Simulation summary

Ba2LaAg5O6 [C2/m] by DFT-r2SCAN => density 7.30 g/cm³
SrLaAu [Cmcm] by DFT-r2SCAN => elastic constant (C11) 53.7 GPa, elastic constant (C12) 31.2 GPa, elastic constant (C13) 19.8 GPa, elastic constant (C22) 43.8 GPa, elastic constant (C23) 19.8 GPa, elastic constant (C33) 47.3 GPa
Ge2SiS6 [Ibam] by DFT-HSE06 => theoretical band gap 2.73 eV
C10H17N3O5S [P21] by r2SCAN+rVV10 => electron density of states mass 5.9 m_e, effective density of conduction states at 300 K 3.6e+20 per cm³, distance to the next conduction band 0.00 eV, hole mass 5.9 m_e, hole density of states mass 9.9 m_e, effective density of valence states at 300 K 7.8e+20 per cm³